Compound; Space group; System; observed; Method; Energy of formation [eV per atom]
NbSi₂N₄; R3m; -; -; r²SCAN; -1.16
LuIr₃Si₇ (lutetium iridium silicide); R3̄c; -; -; r²SCAN; -0.74
AgInGa intermetallic; Fmmm; -; -; r²SCAN; 0.06
Sr₂La intermetallic; P4/nmm; -; -; r²SCAN; 0.04
AgSi₂P₃; Imm2; -; -; r2SCAN+rVV10; -0.15
ThRhSb (thorium rhodium antimonide); F4̄3m; -; -; r²SCAN; -1.18
HoOs3IrP12; R-3; -; -; r²SCAN; -0.73
As₂O₃; P2₁; -; As4O6 (monoclinic, P21/c): formation enthalpy = -313 kcal/mol (298 K); r2SCAN+D4; -1.29
SnSi4; Cmcm; -; -; r²SCAN; 0.07
Nb5NiAl2; I4/mcm; -; -; PBEsol; -0.22
Hf4CN3; R-3m; -; -; r²SCAN; -1.72
V₂Mo₂O₁₁ (vanadium molybdenum oxide); R3̄m; -; -; r2SCAN+U; -2.00
Dy₄CrMn₃BeB₁₅; Pm; -; -; r²SCAN; -0.64
Lu₆Hf₂V₅Re₃B₃₂; Pm; -; -; HSE06; -0.79
Na2CN2; C2/m; -; -; r²SCAN; -0.59
chalcopyrite CdSiP₂; -; non-spin-polarized; CdSiP2 (I-42d): formation enthalpy = -108.8 kJ/mol, or -0.2819 eV/atom; r²SCAN; -0.29